Relaxed structures from a DFT study of the Ga vacancy at the Ga core of the 30° Shockley partial in GaSb (F-43m)

They can include metastable forms and reference structures, such as a clean host or a free molecule. Learned potentials proposed many of the starting structures, and made any amorphous part.

The defect in the dipole's cell (Ga287Sb288, charge +2, net moment 1 μB), relaxed in r2SCAN:
575
Lattice="23.1983 -21.2788 1.0439 21.9976 21.2788 -0.9209 0 0 17.3492" pbc="T T T"
Sb 13.513 10.186 -0.386
Ga 31.082 11.042 -0.31
Ga 16.035 11.064 -0.254
Sb 18.602 6.644 -0.196
Sb 26.134 6.62 -0.157
Ga 21.113 7.515 -0.161
Ga 28.63 7.498 -0.213
Sb 21.082 10.172 -0.183
Sb 28.593 10.15 -0.228
Ga 23.589 11.048 -0.177
Sb 16.059 13.734 -0.233
Ga 18.582 14.606 -0.158
Ga 26.089 14.586 -0.175
Sb 23.716 3.086 -0.064
Ga 18.672 3.988 -0.118
Ga 26.213 3.965 -0.086
Sb 23.588 13.706 -0.146
Sb 26.117 17.244 -0.098
Sb 18.642 17.268 -0.072
Ga 21.167 18.156 -0.045
Sb 21.352 -0.446 0.087
Ga 23.848 0.432 0.078
Ga 16.461 0.451 0.066
Ga 31.591 0.455 0.118
Ga 21.503 -3.099 0.203
Sb 14.018 -0.483 0.152
Ga 14.037 -3.147 0.304
Ga 29.092 -3.083 0.294
Sb 31.693 -7.496 0.441
Ga 11.61 -6.833 0.496
Ga 34.202 -6.544 0.548
Sb 11.627 -4.218 0.505
Sb 34.22 -3.851 0.466
Sb 9.082 -7.599 0.637
Ga 6.606 -3.134 0.763
Ga 36.75 -2.919 0.858
Sb 6.646 -0.455 0.925
Ga 4.209 0.481 1.035
Sb 44.571 -0.455 1.177
Sb 36.728 -0.213 1.221
Ga 42.088 0.451 1.241
Sb 4.566 3.121 1.295
Ga 7.122 3.989 1.367
Ga 37.279 4.043 1.55
Sb 7.181 6.651 1.477
Sb 37.356 6.685 1.637
Sb 34.923 2.876 1.75
Ga 9.717 7.501 1.694
Sb 12.36 3.045 1.831
Ga 32.38 7.524 1.806
Sb 32.352 10.172 1.831
Ga 12.253 11.102 1.756
Sb 14.809 6.639 1.865
Sb 29.894 6.623 1.944
Sb 17.305 10.186 1.927
Ga 27.339 11.033 1.947
Sb 10.363 -0.678 2
Ga 14.866 3.977 1.953
Ga 29.969 3.967 2.003
Sb 22.373 6.627 2.018
Ga 17.325 7.523 1.957
Ga 24.876 7.502 2.009
Sb 24.84 10.158 1.988
Ga 19.821 11.058 1.981
Sb 19.833 13.719 2.012
Sb 27.33 13.685 1.975
Ga 22.344 14.598 2.032
Sb 19.944 3.095 2.075
Sb 27.479 3.08 2.084
Ga 22.447 3.972 2.089
Sb 22.396 17.257 2.117
Ga 24.903 18.151 2.097
Sb 25.155 -0.452 2.237
Ga 27.661 0.424 2.204
Ga 22.767 -17.26 2.333
Sb 17.612 -0.448 2.294
Sb 32.999 -0.247 2.321
Ga 12.732 0.436 2.264
Ga 20.101 0.445 2.253
Sb 20.263 -18.16 2.361
Sb 22.839 -14.603 2.424
Ga 25.351 -13.718 2.437
Ga 22.836 -6.638 2.444
Sb 22.777 -3.982 2.379
Ga 17.756 -3.103 2.399
Ga 25.285 -3.106 2.388
Ga 17.854 -13.716 2.478
Sb 17.855 -11.063 2.514
Sb 25.378 -11.056 2.473
Ga 20.356 -10.176 2.47
Ga 27.895 -10.174 2.523
Sb 20.332 -7.521 2.457
Sb 27.894 -7.509 2.502
Ga 15.316 -6.666 2.534
Sb 15.274 -4.01 2.482
Sb 30.394 -3.944 2.493
Ga 30.415 -6.614 2.586
Ga 10.336 -3.268 2.61
Ga 32.885 -2.919 2.558
Sb 32.941 -11.096 2.689
Ga 12.852 -10.231 2.654
Sb 12.836 -7.587 2.688
Sb 35.464 -7.492 2.744
Ga 7.826 -6.723 2.818
Ga 37.983 -6.612 2.95
Sb 7.84 -4.078 2.877
Sb 38.024 -3.93 3.013
Ga 8.106 0.452 2.986
Ga 40.573 -3.103 3.135
Sb 3.042 -0.459 3.208
Ga 0.569 0.459 3.27
Ga 38.244 0.5 3.315
Sb 40.739 -0.435 3.352
Sb 8.432 3.067 3.523
Sb 38.526 3.141 3.693
Ga 33.664 3.983 3.838
Ga 36.116 7.534 3.827
Ga 11 3.884 3.923
Sb 10.995 6.575 3.895
Sb 33.63 6.643 3.948
Ga 13.514 7.503 4.007
Sb 13.513 10.185 3.952
Ga 31.096 11.041 4.014
Sb 18.596 6.635 4.141
Ga 28.637 7.508 4.113
Sb 28.599 10.161 4.105
Ga 16.029 11.081 4.076
Sb 16.042 13.757 4.092
Sb 16.152 3.092 4.165
Sb 31.201 3.074 4.178
Ga 18.666 3.977 4.222
Ga 26.212 3.966 4.24
Sb 26.142 6.622 4.175
Ga 21.108 7.511 4.177
Sb 21.083 10.17 4.152
Ga 23.591 11.049 4.159
Sb 23.6 13.709 4.188
Ga 18.569 14.612 4.175
Ga 26.104 14.592 4.16
Sb 26.155 17.253 4.234
Ga 31.345 0.399 4.256
Sb 23.718 3.087 4.268
Sb 18.622 17.274 4.26
Ga 21.144 18.159 4.29
Sb 28.858 -0.467 4.425
Sb 21.398 -0.449 4.407
Ga 16.295 0.446 4.433
Ga 23.887 0.435 4.389
Sb 23.998 -18.158 4.496
Ga 19.027 -17.259 4.544
Ga 26.52 -17.259 4.514
Ga 21.513 -3.103 4.537
Sb 13.793 -0.478 4.544
Sb 19.087 -14.605 4.635
Sb 26.596 -14.603 4.61
Ga 21.588 -13.716 4.599
Sb 21.604 -11.06 4.637
Ga 24.112 -10.179 4.637
Sb 24.094 -7.522 4.623
Ga 19.077 -6.648 4.627
Sb 19.019 -3.992 4.565
Sb 26.551 -3.993 4.582
Ga 14.011 -3.128 4.644
Ga 29.065 -3.115 4.621
Ga 29.121 -13.726 4.679
Sb 29.156 -11.061 4.706
Ga 16.604 -10.194 4.694
Sb 16.583 -7.541 4.687
Ga 26.606 -6.649 4.654
Sb 14.117 -11.105 4.787
Ga 31.681 -10.183 4.832
Sb 31.692 -7.506 4.781
Ga 11.548 -6.659 4.841
Sb 34.215 -3.891 4.774
Ga 34.208 -6.576 4.885
Sb 11.524 -3.987 4.855
Sb 9.075 -7.587 4.97
Ga 6.668 -3.149 5.092
Ga 36.765 -3.103 5.213
Sb 6.912 -0.481 5.202
Ga 4.412 0.452 5.325
Sb 44.461 -0.449 5.514
Sb 37.088 -0.445 5.554
Ga 41.966 0.458 5.572
Sb 4.594 3.11 5.62
Ga 7.137 3.98 5.686
Sb 7.191 6.644 5.802
Ga 37.362 4.067 5.905
Ga 34.807 0.692 6.043
Sb 37.362 6.703 5.989
Ga 9.723 7.498 6.024
Sb 34.847 3.285 6.113
Ga 32.378 7.514 6.143
Ga 12.253 11.095 6.095
Sb 12.324 3.026 6.188
Sb 14.798 6.623 6.207
Sb 32.353 10.165 6.16
Ga 14.849 3.954 6.298
Ga 29.94 3.984 6.328
Sb 29.887 6.634 6.28
Ga 17.316 7.516 6.29
Ga 24.878 7.501 6.341
Sb 17.3 10.182 6.255
Sb 24.84 10.155 6.324
Ga 27.339 11.028 6.284
Ga 19.819 11.054 6.313
Sb 19.834 13.716 6.338
Sb 27.325 13.679 6.318
Sb 19.95 3.095 6.409
Sb 27.46 3.082 6.421
Ga 22.451 3.972 6.424
Sb 22.376 6.627 6.352
Ga 22.347 14.598 6.359
Sb 22.402 17.258 6.436
Ga 24.911 18.157 6.416
Ga 20.128 0.444 6.55
Sb 17.646 -0.453 6.565
Sb 25.108 -0.459 6.591
Sb 32.547 -0.469 6.561
Ga 27.592 0.43 6.568
Sb 20.238 -18.164 6.704
Ga 22.75 -17.263 6.671
Sb 22.769 -3.986 6.722
Ga 17.758 -3.107 6.722
Ga 25.273 -3.111 6.729
Sb 22.825 -14.608 6.762
Ga 17.858 -13.703 6.82
Ga 25.337 -13.719 6.776
Sb 25.368 -11.062 6.811
Ga 20.356 -10.173 6.811
Sb 20.329 -7.52 6.801
Sb 27.88 -7.526 6.84
Ga 22.831 -6.641 6.786
Sb 15.277 -4.014 6.8
Sb 30.363 -3.983 6.834
Ga 12.574 0.421 6.764
Sb 17.857 -11.055 6.858
Ga 27.885 -10.186 6.864
Ga 15.322 -6.67 6.857
Ga 30.398 -6.646 6.925
Ga 32.896 -3.104 6.911
Sb 32.941 -11.101 7.026
Ga 12.852 -10.235 6.954
Sb 12.84 -7.593 6.952
Sb 35.466 -7.504 7.09
Ga 10.308 -3.263 7.133
Ga 7.82 -6.734 7.161
Sb 7.819 -4.093 7.25
Ga 37.99 -6.641 7.313
Sb 38.029 -3.971 7.407
Ga 40.573 -3.112 7.485
Sb 3.085 -0.45 7.458
Ga 0.601 0.459 7.529
Ga 7.941 0.476 7.489
Sb 10.293 -0.671 7.746
Sb 40.721 -0.445 7.745
Ga 38.224 0.489 7.867
Sb 8.395 3.088 7.879
Sb 38.508 3.14 8.073
Sb 10.984 6.581 8.237
Ga 36.112 7.57 8.181
Ga 10.978 3.895 8.272
Sb 33.618 6.694 8.321
Ga 13.508 7.502 8.346
Sb 13.514 10.18 8.29
Ga 31.086 11.036 8.342
Ga 33.606 4.053 8.356
Sb 28.595 10.151 8.443
Ga 16.037 11.06 8.416
Sb 16.062 13.727 8.436
Sb 16.172 3.09 8.502
Sb 31.159 3.115 8.518
Sb 18.602 6.646 8.476
Sb 26.134 6.62 8.514
Ga 21.114 7.515 8.512
Ga 28.629 7.501 8.46
Sb 21.082 10.173 8.488
Ga 23.59 11.047 8.495
Sb 23.588 13.706 8.525
Ga 18.585 14.6 8.509
Ga 26.09 14.586 8.497
Sb 23.713 3.085 8.609
Ga 18.675 3.989 8.556
Ga 26.208 3.967 8.587
Sb 26.116 17.243 8.573
Sb 18.65 17.261 8.59
Ga 21.171 18.156 8.621
Ga 23.843 0.432 8.745
Ga 16.467 0.452 8.742
Ga 31.308 0.474 8.707
Sb 24.005 -18.161 8.82
Ga 26.528 -17.265 8.836
Sb 14.022 -0.482 8.828
Sb 28.848 -0.464 8.752
Sb 21.349 -0.447 8.759
Ga 19.017 -17.264 8.892
Sb 26.599 -14.609 8.937
Ga 21.582 -13.722 8.94
Sb 19.006 -3.984 8.905
Sb 26.548 -3.994 8.919
Ga 21.501 -3.1 8.877
Sb 19.079 -14.608 8.978
Ga 29.126 -13.739 9.009
Sb 21.603 -11.065 8.975
Sb 29.156 -11.072 9.042
Ga 16.597 -10.182 9.035
Ga 24.109 -10.182 8.978
Sb 16.57 -7.53 9.029
Sb 24.094 -7.526 8.961
Ga 26.604 -6.651 8.993
Ga 19.065 -6.639 8.967
Ga 14.039 -3.146 8.978
Ga 29.06 -3.114 8.968
Sb 14.099 -11.062 9.129
Sb 31.688 -7.514 9.122
Ga 31.68 -10.19 9.169
Ga 11.612 -6.833 9.169
Ga 34.207 -6.587 9.228
Sb 11.629 -4.219 9.177
Sb 34.226 -3.904 9.154
Sb 9.085 -7.604 9.299
Ga 6.607 -3.137 9.434
Ga 36.772 -3.039 9.582
Sb 6.645 -0.458 9.593
Ga 4.208 0.479 9.698
Sb 44.572 -0.454 9.823
Ga 42.091 0.453 9.879
Sb 36.911 -0.389 10.031
Sb 4.566 3.119 9.965
Ga 7.122 3.987 10.041
Sb 7.18 6.648 10.152
Ga 37.316 4.061 10.284
Sb 37.358 6.697 10.328
Ga 9.716 7.497 10.369
Ga 12.254 11.092 10.434
Sb 12.361 3.044 10.506
Sb 34.836 3.213 10.511
Sb 14.809 6.638 10.541
Ga 32.353 7.576 10.492
Sb 32.343 10.209 10.504
Ga 14.867 3.978 10.628
Sb 29.886 6.635 10.626
Ga 17.326 7.523 10.631
Sb 17.306 10.185 10.601
Ga 27.342 11.033 10.622
Sb 27.33 13.685 10.649
Sb 10.362 -0.678 10.674
Ga 29.944 3.981 10.717
Sb 22.376 6.629 10.692
Ga 24.879 7.502 10.685
Sb 24.842 10.158 10.663
Ga 19.823 11.057 10.654
Sb 19.835 13.717 10.684
Ga 22.346 14.598 10.704
Sb 19.948 3.098 10.751
Sb 27.462 3.085 10.766
Ga 22.452 3.973 10.767
Sb 22.397 17.257 10.786
Ga 24.905 18.15 10.768
Sb 25.119 -0.456 10.923
Sb 32.511 -0.444 10.888
Ga 12.732 0.436 10.938
Ga 20.112 0.448 10.933
Ga 27.603 0.432 10.912
Sb 20.261 -18.165 11.035
Ga 22.765 -17.264 11.002
Sb 17.621 -0.444 10.972
Sb 22.834 -14.609 11.097
Ga 25.346 -13.725 11.111
Sb 25.369 -11.067 11.148
Ga 20.355 -10.174 11.146
Sb 20.331 -7.52 11.132
Ga 22.832 -6.64 11.121
Sb 22.771 -3.985 11.055
Ga 17.759 -3.099 11.075
Ga 25.275 -3.109 11.069
Ga 17.852 -13.704 11.162
Sb 17.857 -11.055 11.192
Ga 27.885 -10.19 11.198
Sb 27.876 -7.531 11.177
Ga 15.318 -6.659 11.209
Sb 15.276 -4.004 11.157
Sb 30.348 -3.989 11.177
Ga 32.855 -3.067 11.243
Ga 12.853 -10.22 11.333
Ga 30.391 -6.648 11.264
Ga 10.336 -3.268 11.283
Sb 32.941 -11.102 11.366
Sb 12.838 -7.578 11.364
Sb 35.475 -7.508 11.428
Ga 34.811 0.7 11.355
Ga 7.83 -6.731 11.488
Sb 7.841 -4.084 11.549
Ga 38.005 -6.653 11.64
Sb 38.064 -3.992 11.72
Ga 8.101 0.45 11.659
Ga 40.609 -3.125 11.812
Sb 3.046 -0.46 11.871
Ga 0.573 0.458 11.926
Sb 40.883 -0.469 12.038
Ga 38.416 0.401 12.123
Sb 8.43 3.065 12.198
Sb 38.546 3.087 12.385
Ga 36.119 7.559 12.52
Ga 10.998 3.882 12.598
Sb 10.994 6.574 12.57
Sb 13.514 10.183 12.632
Ga 33.636 4.165 12.672
Sb 33.599 6.772 12.659
Ga 13.513 7.502 12.684
Ga 31.094 11.049 12.702
Sb 16.153 3.094 12.841
Sb 18.597 6.637 12.817
Ga 28.637 7.513 12.803
Sb 21.083 10.172 12.827
Sb 28.599 10.165 12.785
Ga 23.592 11.05 12.834
Ga 16.034 11.068 12.76
Sb 16.053 13.737 12.785
Ga 26.105 14.593 12.835
Sb 31.219 3.088 12.861
Ga 18.668 3.979 12.898
Ga 26.215 3.968 12.934
Sb 26.143 6.624 12.856
Ga 21.11 7.513 12.852
Sb 23.599 13.71 12.863
Ga 18.578 14.598 12.855
Sb 18.637 17.257 12.944
Sb 26.152 17.253 12.91
Sb 23.721 3.089 12.951
Ga 21.155 18.152 12.968
Sb 28.827 -0.456 13.118
Sb 21.406 -0.444 13.096
Ga 16.297 0.448 13.108
Ga 23.897 0.438 13.095
Ga 31.301 0.411 13.082
Sb 24.002 -18.159 13.165
Ga 19.025 -17.265 13.221
Ga 26.523 -17.261 13.185
Sb 19.023 -3.986 13.241
Ga 21.516 -3.098 13.216
Sb 13.794 -0.475 13.219
Sb 19.089 -14.609 13.31
Sb 26.598 -14.604 13.283
Ga 21.589 -13.719 13.274
Sb 21.604 -11.061 13.312
Ga 24.111 -10.18 13.313
Sb 24.093 -7.523 13.298
Ga 19.081 -6.64 13.303
Ga 26.603 -6.649 13.331
Sb 26.548 -3.992 13.259
Ga 14.011 -3.125 13.319
Ga 29.057 -3.103 13.313
Ga 29.122 -13.725 13.353
Sb 29.158 -11.06 13.381
Ga 16.61 -10.178 13.372
Sb 16.587 -7.529 13.363
Sb 14.125 -11.086 13.466
Ga 31.683 -10.178 13.506
Sb 31.699 -7.501 13.455
Ga 11.548 -6.654 13.517
Sb 11.523 -3.983 13.53
Sb 34.247 -3.874 13.466
Ga 34.217 -6.56 13.554
Sb 9.074 -7.581 13.65
Ga 6.667 -3.154 13.766
Ga 36.823 -3.07 13.888
Sb 6.906 -0.483 13.877
Ga 34.919 0.686 13.876
Ga 4.404 0.451 14
Sb 44.521 -0.458 14.197
Sb 37.227 -0.459 14.322
Ga 42.05 0.456 14.263
Sb 4.593 3.11 14.296
Ga 7.137 3.98 14.361
Sb 7.192 6.646 14.477
Ga 37.362 4.049 14.58
Sb 37.375 6.69 14.659
Ga 9.723 7.501 14.699
Sb 34.89 3.194 14.755
Ga 12.252 11.108 14.771
Sb 12.322 3.026 14.863
Sb 14.798 6.622 14.883
Ga 32.367 7.549 14.87
Sb 17.303 10.178 14.938
Sb 32.349 10.191 14.864
Ga 14.847 3.954 14.973
Ga 29.966 3.972 15.02
Sb 22.376 6.629 15.029
Sb 29.89 6.628 14.965
Ga 17.317 7.514 14.969
Ga 24.878 7.503 15.021
Sb 24.839 10.157 15.001
Ga 27.338 11.03 14.964
Ga 19.821 11.053 14.993
Sb 19.836 13.714 15.022
Sb 27.324 13.681 14.995
Ga 22.348 14.597 15.039
Sb 19.95 3.097 15.087
Sb 27.479 3.082 15.109
Ga 22.451 3.974 15.104
Sb 22.403 17.257 15.12
Ga 24.911 18.157 15.096
Sb 17.646 -0.451 15.243
Sb 32.784 -0.358 15.182
Ga 20.127 0.447 15.231
Ga 22.762 -17.259 15.343
Sb 25.146 -0.448 15.295
Ga 27.647 0.431 15.305
Sb 20.259 -18.16 15.372
Sb 22.835 -14.603 15.436
Ga 25.345 -13.712 15.45
Sb 22.777 -3.98 15.398
Ga 17.759 -3.105 15.398
Ga 25.282 -3.103 15.41
Ga 12.57 0.421 15.438
Ga 17.862 -13.7 15.492
Sb 17.863 -11.051 15.531
Sb 25.375 -11.054 15.485
Ga 20.361 -10.169 15.486
Ga 27.893 -10.174 15.537
Sb 20.334 -7.515 15.476
Sb 27.893 -7.512 15.512
Ga 15.323 -6.665 15.533
Ga 22.837 -6.635 15.462
Sb 15.277 -4.011 15.476
Sb 30.39 -3.95 15.505
Ga 12.852 -10.226 15.631
Sb 12.84 -7.585 15.629
Ga 30.411 -6.616 15.593
Ga 32.907 -3.004 15.562
Sb 32.943 -11.096 15.701
Sb 35.465 -7.487 15.767
Ga 7.819 -6.733 15.843
Ga 10.306 -3.263 15.809
Sb 7.817 -4.092 15.928
Ga 37.992 -6.636 15.994
Sb 38.036 -3.967 16.09
Sb 3.091 -0.45 16.147
Ga 40.582 -3.117 16.16
Ga 0.611 0.46 16.228
Ga 7.935 0.475 16.164
Sb 10.289 -0.67 16.421
Sb 40.821 -0.459 16.423
Ga 38.34 0.435 16.597
Sb 8.393 3.088 16.555
Sb 38.547 3.118 16.727
Ga 36.116 7.566 16.84
Ga 10.977 3.896 16.947
Sb 10.984 6.583 16.911
Ga 33.714 3.963 17.027
Sb 33.649 6.633 16.992
Ga 13.507 7.505 17.02
Sb 16.17 3.09 17.177
Sb 31.227 3.093 17.186
Sb 29.033 -0.429 17.445
Sb 24.008 -18.157 17.499
Ga 26.53 -17.263 17.514
Ga 19.031 -17.257 17.558
Sb 19.094 -14.603 17.647
Sb 26.603 -14.604 17.613
Ga 21.593 -13.713 17.613
Sb 21.613 -11.056 17.649
Sb 24.108 -7.513 17.635
Ga 19.067 -6.639 17.641
Sb 19.007 -3.983 17.58
Sb 26.575 -3.973 17.592
Ga 29.129 -13.733 17.684
Sb 29.161 -11.064 17.716
Ga 16.6 -10.184 17.707
Ga 24.12 -10.171 17.652
Sb 16.571 -7.531 17.703
Ga 26.622 -6.632 17.666
Sb 14.102 -11.065 17.8
Ga 31.683 -10.177 17.842
